First-principles data

A (10-10) slab of anti-NiAs-type niobium nitride (10.3 Å film) was studied in DFT-PBEsol (remark: doubtful: it includes the strain energy of another functional's geometry), where its surface energy equals 2.54 J/m².
CsRbAl2As2O7 (space group Imm2, no. 44) was studied in DFT-PBEsol, where its mean electron mass equals 1.17 electron masses.
An Al_P[0] center in cubic aluminum phosphide (32-atom cell, P-rich) was studied in PET-OMat-S (machine-learned potential), where its defect formation energy equals 5.37 eV.
A (0001) slab of ScCd3 (space group P6_3/mmc, no. 194) (4.9 Å film) was studied in DFT-PBE, where its work function equals 3.99 eV.
Al2PSb (space group R3m, no. 160) was studied in DFT-PBEsol, where its lattice constant a equals 4.106 Å, its lattice constant c equals 20.24 Å, its density equals 3.484 g/cm³, its mean distance to the nearest neighbour equals 2.450 Å and its mean distance from Sb to its 4 nearest neighbours equals 2.607 Å.
A sheet of Bi2AsSb3Se4Te5 was studied in DFT-HSE06, where its theoretical band gap equals 0.94 eV.
A (100) slab of indium bismuthide (space group P4/nmm, no. 129) (7.3 Å film) was studied in DFT-PBEsol (remark: doubtful), where its density of states within about 0.2 eV of the Fermi level equals 0.489 states/eV per atom.
Within HSE06@PBE, a (11-20) slab of InGaAlAs3 (space group P3m1, no. 156) (4.1 Å film) is found to have a theoretical band gap of 2.34 eV.